First-principles data

## N in-diffusion saddle point for the mixed Al–Ir termination of IrAl(110), N loading 5.9 atoms/nm² (3 per cell), one atom—the most weakly bound—between its preferred sites ≤ 2.15 Å and 2.15–4.3 Å deep, rest of the layer on the surface
rev-vdW-DF2 results
remark: the layer reconstructs the surface, and other reconstructions may be lower
largest atomic displacement in the host lattice caused by all the cell's nitrogen atoms together: 0.75 Å
host-lattice strain energy per cell due to all N atoms: 2.65 eV

## the aqueous cleavage of the Ge-O bond of Ge(OH)3-OSiH3 (a cluster model of SiGe's oxide) by H3PO4, 4 further explicit waters, etchant at 1 mol/L, associative path
r2SCAN-D4/SMD//B3LYP-D4 results
remark: this method missed its lab check
free energy of the product complex with respect to the isolated reactants at 25 °C: 12.9 kJ mol⁻¹

## Si(111), with one H on each top Si atom, ordered monolayer of the alkene C9H10 (Si-H* + R-CH=CH2 → Si-CH2CH2R*, R = benzyl), 3.91 molecules per nm², 2 per cell
rev-vdW-DF2 results
remark: this kind of calculation missed its lab check; such tilts were far too large
average inclination of the tails to the substrate normal: 54 degrees

## non-crystalline In-Zn oxide of metal composition In:Zn = 5:1, O atom (bonded to 4 In; 3.48 Å from the defect) at interstitial H (charge -1; as H on metal; nearest metals In at 1.8 Å, In at 2.3 Å, In at 2.4 Å, In at 3.6 Å and In at 3.7 Å)
DFT (r2SCAN) results
remark: such values missed their lab check; a learned potential made the glass; usually not the lowest form at this charge; includes a lasting rearrangement of the glass
C_Q (e²qQ/h) of ¹⁷O: 1.96 MHz
quadrupolar asymmetry parameter ηQ: 0.77

## V-doped 2H-WSe₂ (P63/mmc, 12.5% of W sites substituted, 2.0×10²¹ cm⁻³), layered bulk, periodic dopants (q = 0), undoped r2SCAN+rVV10 cell, w/o SOC
r2SCAN on r2SCAN+rVV10 geometries results
remark: not checked against measurements
minority-channel V d-level centroid in the conduction band, E − E_VBM: 1.94 eV
E − EV at the bottom of the minority-spin V d conduction-band level: 1.39 eV
highest energy of the minority-spin V d-like states in the conduction band above the top of the valence band: 2.67 eV
occupancy of the minority-spin V d level in the conduction band: 0.0 %
localisation on V of the minority-spin V d level resonant in the conduction band: 40 %

## amorphous Si₃N₄ surface terminated with 4.3 NH₂ and 4.3 NH per nm², etch step (*N)2Si(OH)2 + H2O(g) → (*N)Si(OH)3 + *NH (H2O breaking the Si-N back bond, with a neighbouring group of the surface as the proton's relay; once the site has reacted with 1 H2O), at the Si atom initially bonded to two O (1.65, 1.66 Å) and two N (1.74, 1.74 Å), 1.74 Å bond cleaved, 1.16 nm² surface cell
r2SCAN+rVV10 results
remark: its edge-sharing tetrahedra may be unusually reactive; one patch of a glass that a learned potential made; one site of one small amorphous model; the surface is metastable, as it has a lower form
change Δp in the outward component of the cell's electric dipole moment from the starting surface to the final state with products adsorbed: -0.16 e Å

## non-crystalline GeSe₂, reaction Se-Se + H2S → Se-SH + H-Se of one molecule with one Se-Se bond, at one 2.34 Å bond picked for a low transition state and for a low product, with the attacked Se bonded to 1 Se and 1 Ge, and the leaving Se to 1 Se and 1 Ge at an angle of 101° to the bond
transition-state theory on r2SCAN+rVV10 results
remark: not checked against measurements; a learned potential made the glass; other bonds change too; a higher saddle may lie on the way; no tunnelling or back reaction
log₁₀ A (pre-exponential factor A in s⁻¹, with zero-point correction, 25 °C): 12.4
log10 of the reaction rate constant k in s⁻¹ at 400 °C, starting from the molecular precursor state beside the bond: 2.9
log₁₀ A (pre-exponential factor A in s⁻¹, with zero-point correction, 400 °C): 11.9
log10 of the reaction rate constant k in s⁻¹ at 900 °C, starting from the molecular precursor state beside the bond: 6.5
log₁₀ A (pre-exponential factor A in s⁻¹, with zero-point correction, 900 °C): 11.7

## Pt2Si (I4/mmm), free-standing 0.2 nm thick (112) film, 1 atomic layer, 300 K, current along [11-1]
PBEsol on rescaled r2SCAN geometries results
remark: not checked against measurements
Sharvin conductance per unit width with EF shifted by -0.2 eV: 2.55 G₀/nm
Sharvin conductance per unit width with EF shifted by -0.1 eV: 2.64 G₀/nm
Sharvin conductance per unit width with EF shifted by +0.1 eV: 2.96 G₀/nm
Sharvin conductance per unit width with EF shifted by +0.2 eV: 3.22 G₀/nm

## bare Al(111) surface, surface Al atom (bonded to 9 Al, and to Cl of the adsorbate; 0.2 Å above the adsorbate-free surface's top heavy atom) beside the adsorbed product of the step SiH2Cl* → SiH2* + Cl* (earlier: SiH2Cl2 dissociates at its bond to Cl), surface coverage 0.91 nm⁻²
r2SCAN ΔSCF on r2SCAN+rVV10 geometries results
remark: its lab check passed, but had no case like this; the product may have lower forms
Al 2p3/2 core-level binding energy (CLBE, Fermi-level reference, aligned to one measured peak): 73.01 eV
Al 2p3/2 CLS relative to the substrate component: 0.36 eV
initial-state contribution to the Al 2p3/2 core-level shift relative to the substrate peak: 0.29 eV
final-state component of the Al 2p3/2 CLS (referenced to the substrate line): 0.07 eV

## CH3C(CH3)O adsorbed on Pt(111)
rev-vdW-DF2 results
ΔE_ZPE upon adsorption: 0.03 eV
net Bader charge of the adsorbate: 0.11 e
work-function difference between the surface with and without the adsorbate, one adsorbate per 1.29 nm²: -1.30 eV
highest harmonic wavenumber of the adsorbate: 3069 cm^-1

## wurtzite AlN (P6₃mc), Zn–vacancy complex (Zn_Al–V_Al), spin-polarized, total moment 3 μB at charge state -1 and 2 μB at charge state -2
DD-r2SCAN results
remark: the spin is unsure; the pair isn't bound at some charges; such values missed their lab check
spectral width of the emission at T = 0 K (e⁻ capture, initial q = -1): 0.52 eV
emission bandwidth at 0 K for hole capture by a center of charge -2: 0.47 eV

## corundum (Al₂O₃), Mg–Cu complex (Mg_Al–Cuᵢ), charge 0, atom: Cu with 6 O at 2.08 Å, 1 Mg at 2.15 Å and 1 Al at 2.19 Å, part of the defect
HSE06 ΔSCF on r2SCAN geometries results
remark: such values missed their lab check, which had only other elements
Cu 2p core-level binding energy shift relative to substitutional Cu on the Al site in charge state -2: 2.30 eV

## missing O atom with N added, near the boundary of amorphous Al₂O₃ on amorphous InGaZnO₄, 2.4 Å from interface 1 on the amorphous InGaZnO₄ side
DFT (r2SCAN) results
remark: one site in one model; a nearby site is lower; a lower state of another sort isn't counted; a lower structure may be missing; includes a wider rearrangement of the stack; not checked against measurements
Eb(N) at EF = EV of a-InGaZnO₄ (vs. free N atom, Eb > 0 means bound): 7.14 eV
detachment energy of nitrogen as a free atom when the Fermi level lies at midgap of amorphous InGaZnO₄: 4.88 eV

## interstitial O near the interface of SiO2 on the polar faces of Al0.25Ga0.75N, 0.5 Å into the amorphous SiO2 from interface 2, the N face, (000-1), of Al0.25Ga0.75N against SiO2, bonded to 1 Ga + 1 Si at charge +2, bonded to 1 Ga + 1 Si at charge -2
hybrid DFT (HSE06) results
remark: one site in one model; includes a wider rearrangement of the stack; the defect moves or rebonds away from this site; not converged with the cell's size; this method missed its lab check; includes rebonding
optical (vertical) defect level for charge +2 → +1, referenced to the valence band edge of Al₀.₂₅Ga₀.₇₅N: 1.94 eV
reorganisation energy released in charge state +1 after vertical charge transition from +2: 1.57 eV
mass-weighted atomic displacement on charge capture or emission, ΔQ (+2/+1): 9.5 amu^½ Å

## diamond-cubic Ge, vacancy–H complex (V_Ge–Hᵢ), at the measured lattice, charge 0, spin 1/2, about Cs symmetry, nucleus: Ge with 4 Ge at 2.45 Å, 4.14 Å from the atom with the most spin
PBEsol on HSE06 geometries results
remark: probably depends on the cell's size; sensitive to the k-mesh; rough, as it's sensitive to the k-mesh; the isotropic part lacks core polarization
⁷³Ge isotropic HF parameter a: -5.21 MHz
⁷³Ge anisotropic hf coupling A_aniso (A∥ = A_iso + 2A_aniso): -1.64 MHz

## Bi/Ag(111) (single adatom, B step, triangular microfacet)
transition-state theory on r2SCAN+rVV10 results
remark: this method missed its lab check on barriers
interlayer mass-transport rate per path, hopping mechanism, downward, at 25 °C: 12 s⁻¹
interlayer mass-transport rate per path, hopping mechanism, downward, at 100 °C: 1900 s⁻¹
interlayer mass-transport rate per path, hopping mechanism, downward, at 250 °C: 620000 s⁻¹
interlayer mass-transport rate per path, hopping mechanism, downward, at 400 °C: 1.5e+07 s⁻¹

## Ir(111) surface with a 1/4 ML (2×2) oxygen overlayer in fcc hollow sites, Cr atom (in C4CrO4; bonded to 4 C, and to 3 Ir of the surface) of reacted Cr(CO)6 (split into C4CrO4 (on Ir), CO2 (with O from the slab, with no bond to the surface) and CO (on Ir)), surface coverage 0.98 nm⁻²
r2SCAN ΔSCF on r2SCAN+rVV10 geometries results
remark: its lab check passed, but had no case like this; its calibration, in a metal, may not carry over; other products may be lower; less sure for a transition metal in a compound
Cr 2p3/2 core-level binding energy (CLBE, Fermi-level reference, aligned to one measured peak): 574.06 eV

## argutite (GeO₂), Gd-on-Ge substitution
hybrid DFT (HSE06) results
remark: not checked against measurements
ZPL position for electron capture by a center of charge 0: 3.37 eV
Franck–Condon relaxation energy on electron trapping by the 0 charge state: 1.28 eV
mean phonon energy Eph for capture of an electron by the 0 charge state: 60 meV
lower bound on the electron–phonon coupling strength (Huang–Rhys S) for electron capture at defect charge 0: 21.5
classical energy barrier to non-radiative electron capture by the defect in charge state 0: 0.85 eV
luminescence peak if a centre of charge 0 captures an electron radiatively: 2.09 eV

## C at the Σ13 (510)[001] symmetric tilt grain boundary in bcc W, solute concentration at the boundary of 1 atom/0.77 nm²
DFT (r2SCAN) results
remark: not checked against measurements; the fracture surfaces are metastable
surface segregation energy from an interstitial site in bulk W, solute at its most stable site on either fracture surface (negative if bound): -3.82 eV

## bare Rh(111) surface, I atom (bonded to Ti, and to 2 Rh of the surface) of intact adsorbed TiI4, surface coverage 1.01 nm⁻²
RPBE ΔSCF on r2SCAN+rVV10 geometries results
remark: not checked against measurements; partly dissociated, with a bond stretched by over 18%; at best metastable, as a reacted form is lower
core-level I 3d5/2 binding-energy shift (relative to I bonded to Ti in gaseous titanium tetraiodide, after adding the adsorbate-free surface's work function): -1.24 eV

## CoCp2 adsorbed on bare β-Ga2O3(010), coverage 0.73 per nm², intact
r2SCAN+rVV10 results
remark: the surface is metastable, as it has a lower form; at best metastable, as a reacted form is lower in r2SCAN+rVV10
deformation energy of the surface: 0.55 eV
E(adsorbate in adsorbed geometry) − E(relaxed free adsorbate): 0.37 eV
adsorbate-surface interaction energy relative to the deformed fragments: -2.48 eV
nonlocal vdW term of the adsorption energy: -0.48 eV

## (101)-oriented alpha-cristobalite SiO₂ with a silanol number of 4.9 OH/nm2 (all single silanols), reaction Zr-O-H* + InMe3 → Zr-O-InMe2* + CH4 (next cycle's ligand exchange; following O-H* + ZrCl4 → O-ZrCl3* + HCl and then O-ZrCl3* + H2O → O-ZrCl2(OH)* + HCl and then O-ZrCl2(OH)* + H2O → O-ZrCl(OH)2* + HCl and then O-ZrCl(OH)2* + H2O → O-Zr(OH)3* + HCl; the grafted Zr is bonded to one O and one OH of the surface), computational cell spanning 1.63 nm^2
HSE06-D3(BJ)//r2SCAN+rVV10 results
remark: r2SCAN+rVV10 missed its lab check on barriers
forward barrier from the adsorbed state: 0.57 eV
saddle-point energy relative to the reactant asymptote: -0.35 eV
overall barrier height including desorption, max(Ej − Ei) over all states i and later states j: 0.57 eV

## CH₂CN adsorbed on the Al/Co-terminated (110) surface of CoAl precovered with Al at 14.3 nm⁻², periodic surface cell of 0.91 square nanometres
optB88-vdW//rev-vdW-DF2 results
remark: the same calculation in rev-vdW-DF2 missed its lab check on clean surfaces
formation energy taking CH₄(g), NH₃(g) and H₂(g) as reference states: 1.93 eV
ΔE_ads relative to the clean surface (positive = weaker adsorption): -0.39 eV

## non-crystalline In-Ga oxide of metal composition In:Ga = 1:5, O atom (bonded to 3 Ga at 1.81 to 1.94 Å) (the higher in coupling of 2 such), melt-quench model no. 3, without defects
DFT (r2SCAN) results
remark: such values missed their lab check; a learned potential made the glass
C_Q (e²qQ/h) of ¹⁷O: 6.38 MHz
quadrupolar asymmetry parameter ηQ: 0.45

## baddeleyite (ZrO₂), Os-on-Zr substitution, charge -1, spin 1/2, about C1 symmetry, nucleus: O with 3 Zr at 2.09 to 2.15 Å, 2.74 Å from the atom with the most spin
PBEsol on HSE06 geometries results
isotropic hyperfine interaction with the oxygen-17 nucleus: -29.7 MHz
¹⁷O anisotropic HFCC A_aniso (A∥ = A_iso + 2A_aniso): -7.02 MHz
nuclear quadrupole coupling constant of ¹⁷O: 0.95 MHz
∫(ρ↑ − ρ↓) dV over the atom's Voronoi cell: 0.055 electrons

## amorphous InGaZnO4 of low density (4.75 g/cm³), In atom (bonded to 5 O; 3.65 Å from the defect) at an O vacancy with one H 3.0 Å away (charge -1; as H on metal; the missing O was bonded to 2 In and 1 Zn; the metals nearest to the vacant site are In at 1.4 Å, In at 2.4 Å, Zn at 2.6 Å, Ga at 3.1 Å and In at 3.7 Å)
HSE06 on r2SCAN geometries results
remark: such values missed their lab check, which had only other elements; a learned potential made the glass; metals trap two of the electrons, and in HSE06 such forms are almost never as stable as charge +1
¹¹⁵In nuclear quadrupole coupling constant (C_Q): 363 MHz

## Si₀.₅Ge₀.₅(100)-2×1 with one H saturating the dangling bond of each dimer atom, etch step (*Ge)2(*SiH)Ge• + HCl(g) → (*Ge)2(*SiH)GeCl + H(g) (the dangling bond taking Cl from HCl), lateral cell size: 1.22 nm²
r2SCAN+rVV10 results
remark: one random arrangement of the alloy
transition-state shift in the cell's outward dipole moment, referenced to the surface before the step: -0.25 e Å
Hirshfeld charge of the reacting Ge in the TS: 0.09 e
Hirshfeld charge of the reacting Cl in the TS: -0.14 e
Hirshfeld charge of the reacting H in the TS: -0.02 e
shift in the out-of-plane dipole per cell relative to the pre-step surface (positive toward vacuum, after reaction and loss of any volatile product): -0.21 e Å

## non-crystalline In-Ga oxide of metal composition In:Ga = 1:2, In atom (neighbours O at 2.10, 2.10, 2.14 and 2.16 Å; H at 1.86 Å; nearest metal In at 3.10 Å; 1.86 Å from the defect) at interstitial H (charge -1; as H on metal; nearest metals In at 1.9 Å, In at 2.0 Å, Ga at 3.2 Å, Ga at 3.2 Å and In at 3.5 Å)
DFT (r2SCAN) results
remark: not checked against measurements; a learned potential made the glass; usually not the lowest form at this charge; includes a lasting rearrangement of the glass; without the cell's charged background, about 0.2 eV higher per unit of positive charge; with the core hole its sign may differ
initial-state contribution to the In 1s binding energy shift from the average over In atoms in the defect-free film: 0.38 eV
initial-state In 1s core-level shift (CLS) from the same atom's binding energy in the pristine structure: 0.16 eV

## hydroxylated bixbyite In2O3(111), with 3.4 bridging OH per nm², surface O atom (bonded to In, and to Ti of the adsorbate; 0.7 Å above the adsorbate-free surface's top heavy atom) beside the adsorbed product of the step O-H* + Ti(NMe2)4 → O-Ti(NMe2)3* + HNMe2, coverage 0.56 per nm²
r2SCAN ΔSCF on r2SCAN+rVV10 geometries results
remark: its lab check passed, but had no case like this; the product may have lower forms
O 1s binding energy (referenced to the vacuum level of the adsorbate-free surface, calibrated to one measured line): 534.27 eV
O 1s CLS relative to the substrate component: 0.40 eV
initial-state contribution to the O 1s core-level shift relative to the substrate peak: 0.21 eV
final-state component of the O 1s CLS (referenced to the substrate line): 0.19 eV

## m-HfO₂ (P21/c) with 1.56% N and 1.56% H on the anion sublattice, unstrained Hf₃₂O₆₂NH supercell
r2SCAN+rVV10 results
mean BEC of Hf: 5.12 e
mean BEC of O: -2.58 e
mean BEC of H: -0.91 e
mean BEC of N: -3.19 e

## 4H-SiC (P63mc), C on Si's site next to vanadium (V, which isn't a vacancy) on Si's site, 4H polytype, charge -1, C1 symmetry
HSE06 at r2SCAN's lattice results
remark: the defect has a further local mode, which wasn't calculated
mean C–C distance (defect C to 2 neighbours, 96-site cell, 1 k-point): 1.629 Å

## O vacancy with 2 added F near the interface of Al₂O₃ on Ga-terminated GaAs(001), 0.1 Å into the amorphous Al2O3 from interface 1, the upper cation-terminated (001) face of GaAs against Al2O3
hybrid DFT (HSE06) results
remark: one site in one model; shallow levels aren't counted
charge state stable throughout the band gap of GaAs: 0.00 e